Simulation summary

DD-r²SCAN gives a vacancy–B defect pair (VSi–BSi) in 3C-SiC [F-43m] (energetically preferred configuration in each charge state) (remark: the spin is unsure; the pair may not be bound; not checked against measurements) a transition level above valence band (-1/-2) of 2.02 eV, a pressure coefficient of the transition level's height above the valence band (-1/-2) of -4 meV/GPa and a pressure coefficient of the transition level's depth below the conduction band (-1/-2) of 2 meV/GPa.